Calculated properties

orthorhombic B1 La1 Ni3 (Imma), face: (0 1 0) by DFT (r2SCAN) -> E_surf of the energetically most favourable (010) termination 0.80 J/m², electron work function ϕ of the (010) facet in its energetically favoured termination 2.53 eV